TaNbAsP in Cm, Zr_Nb (next to 2 As and 4 P), ε_biaxial = -0.75%, strain plane (010) in the ordered-cell basis, Zr doping level 16.7% by DFT-PBE => unit-cell parameter a 11.99 Å, length of lattice vector b 3.477 Å, unit cell dimension c 6.714 Å, ⟨d⟩ from the doped site to its 6 NNs 2.633 Å, atomic volume change ΔΩ/Ω0 0.817 %
titanium cobalt silicide (TiCoSi) in P31m, Bi_Si (next to 3 Co and 6 Ti), 1/9 substitution by DFT-PBE => unit-cell parameter a 6.130 Å, unit cell dimension c 3.728 Å, ⟨d⟩ from the doped site to its 9 NNs 2.707 Å, atomic volume change ΔΩ/Ω0 3.953 %
Pt2SSe3 in P2/m by PBE+D3(BJ) => unit-cell parameter a 6.447 Å, length of lattice vector b 3.721 Å, unit cell dimension c 9.598 Å, mass density 9.508 g cm⁻³, mean distance to the closest neighbouring atom 2.466 Å, lattice angle β of the conventional cell 90.45 degrees
MgZn4S5 in R3m by DFT-r2SCAN => unit-cell parameter a 3.843 Å, unit cell dimension c 47.24 Å
Ca4Te3Se in Pm-3m, Y substituting for Ca (next to 2 Se and 4 Te), 1 in 16 by DFT-PBEsol => unit-cell parameter a 6.178 Å, ⟨d⟩ from the doped site to its 6 NNs 3.023 Å, atomic volume change ΔΩ/Ω0 -1.010 %
TiAs2 in Pnnm by DFT-PBEsol => unit-cell parameter a 8.847 Å, length of lattice vector b 13.12 Å, unit cell dimension c 3.460 Å, mass density 6.538 g cm⁻³, mean distance to the closest neighbouring atom 2.600 Å, shortest interatomic distance 2.537 Å
PtNiGe2 in Pmn21 by DFT-PBEsol => unit-cell parameter a 3.615 Å, length of lattice vector b 5.498 Å, unit cell dimension c 5.941 Å, mass density 11.22 g cm⁻³, mean distance to the closest neighbouring atom 2.418 Å, shortest interatomic distance 2.408 Å
stannite Cu2HgGeS4, Zn_Hg, 1/4 substitution by DFT-r2SCAN => unit-cell parameter a 5.448 Å, unit cell dimension c 10.54 Å, ⟨d⟩ from the doped site to its 4 NNs 2.394 Å, atomic volume change ΔΩ/Ω0 -1.758 %